Computed values

crystal, space group, system, measured, functional, remark, result
BaIn2Sb, "P4mm, #99", -, -, PBEsol, -, elastic constant C13 23.16 GPa; elastic constant C33 40.81 GPa; elastic constant C44 22.68 GPa; Drude plasma energy (mean over directions) 2.931 eV; Drude plasma energy (in the basal plane) 3.494 eV; Drude plasma energy (along c) 1.167 eV
Li2O, "Fm-3m, #225", +1% uniaxial deformation along [001], unstrained Li2O (Fm-3m): band gap = 8.0 eV (single crystal), r2SCAN, -, calculated band gap 5.7 eV
MnO2, "Pnnm, #58", P = 4.5 GPa, MnO2 (phase not stated) at ambient pressure: density = 5026 kg/m³ (298 K), r2SCAN, -, lattice constant a 4.295 Å; lattice constant b 4.435 Å; lattice constant c 2.847 Å; density 5.325 g/cm³; mean distance to the nearest neighbour 1.869 Å; mean distance from the Mn site to its 6 nearest neighbours 1.874 Å
SnPbAuI7, "P1, #1", -, -, PET-OMAD-S (machine-learned potential), -, volume 37 Å³/atom
FeCo4Al3, "P4/mmm, #123", -, -, PBEsol, -, formation energy -0.5 eV/atom
MgIn2GeN4, "I-42m, #121", at the lattice parameters of MgIn2SnN4, -, HSE06, -, mean distance to the nearest neighbour 2.021 Å; mean distance from the Ge site to its 4 nearest neighbours 1.917 Å
SrScS2Cl, "C2/m, #12", -, -, PBEsol, -, lowest optical phonon at the zone centre (negative if imaginary) -53.60 cm⁻¹; mean electronic relative permittivity 5.048; long-wavelength refractive index (mean over directions) 2.247
KAlSbH, "R3m, #160", -, -, HSE06, -, calculated band gap 2.4 eV
MgLu3N, "Pm-3m, #221", -, -, PBEsol, without LO-TO splitting, highest zone-center phonon 362 cm-1
SnPbGeCSi8, "P1, #1", -, -, LAK, doubtful: it includes the strain energy of another functional's geometry, formation energy 0.3 eV/atom
Ga2Al3P2Sb3, "R3m, #160", -, -, r2SCAN, -, formation energy -0.3 eV/atom
SrGeN2, I-42d, -, -, WC, -, lowest optical phonon at the zone centre (negative if imaginary) 134.5 cm⁻¹
CaMgAgAlS4, I-4, -, -, PET-OMAD-S+D3(BJ) (machine-learned potential), -, shear modulus (Hill average) 9.96 GPa; Young's modulus (Hill average) 28.33 GPa; highest zone-centre vibration of the computed cell 431.6 cm⁻¹; Poisson's ratio (Hill average) 0.423; longitudinal speed of sound in a polycrystal 4.970 km/s; transverse speed of sound in a polycrystal 1.817 km/s
BNbO4, "I-4, #82", -, -, HSEsol, without LO-TO splitting, highest zone-center phonon 1169 cm-1
Ra3SrO4, "Cmmm, #65", -, -, TASK, -, calculated band gap 3.3 eV
Cs2AuAs, "Cmcm, #63", (001)-plane biaxial strain: +0.75%, -, LDA, doubtful: it relaxed to a cell whose proportions differ from the given one's by over 8%, calculated smallest direct gap 0.779 eV